## ordered Si₀.₅Sn₀.₅ (P6₃mc, No. 186)
PBEsol results
mean atomic volume: 26.9 Å3/atom

## ZrWN₂ (P6̄, No. 174)
SevenNet-l3i5 (machine-learned potential) results
compression modulus: 266 GPa

## SnSi2O6 (C222)
AM05 results
conduction-band effective mass: 0.63 m_0

## HgZn3Te4 (P3m1)
PBE results
calculated minimum direct energy gap: 0.253 eV

## Co₂NiAl (Pmmm, No. 47)
EAM (force field) results
remark: doubtful: it relaxed to a cell whose proportions differ from the given one's by over 8%
compression modulus: 108 GPa

## LiAg7 (Fm-3m), -1.6% uniaxial strain along [110]
GFN1-xTB (tight binding) results
E_strain: 0.880 meV per atom
uniaxial stress (tension positive): -1.126 GPa

## Mo₂GaC MAX phase (P6₃/mmc, No. 194), -0.75% biaxial strain in the (0001) plane
PBEsol results
relative change in the (0001) interplanar spacing: 0.852 %

## Al₃Fe (Pm3̄m, No. 221)
PBE results
remark: doubtful
density of states N(E) averaged over approximately E_F ± 0.2 eV: 0.761 states/eV per atom
mean carrier speed at the Fermi energy: 3.618 10⁵ m/s
G_H: 67.28 GPa
Young's modulus (Voigt–Reuss–Hill average): 172.1 GPa
single-crystal elastic constant C11: 191.1 GPa
single-crystal elastic constant C12: 99.38 GPa
observed: Al3Fe (C2/m): Young's modulus = 130 GPa

## MgCdSSe (P3m1), +3.6% uniaxial strain along [11-20]
PBEsol results
conduction-band effective mass: 0.16 m_0

## Co₃Ag (P6̄m2, No. 187), on the lattice of Co3Pd
WC results
net magnetization: 1.18 μB/atom

## Y₂InGaO₆ (P6̄m2, No. 187)
PBEsol results
remark: doubtful: it includes the strain energy of another functional's geometry
E_f: -2.70 eV per atom

## β-PdH, +0.8% biaxial strain in the (001) plane
MACE-MPA-0 (machine-learned potential) results
E_strain: 0.195 meV per atom
average in-plane normal stress (+ tensile, − compressive): 0.422 GPa